DFT results

HISS predicts that the (101) surface of Ta5Mn4Fe [P4/mmm] (8.9 Å film) has a computed bandgap energy of 0.00 eV.
DFT-HSE06 predicts that Nb2W2S5Se3 [P1] has a density of states within about 0.4 eV of the Fermi energy of 0.284 states/eV per atom.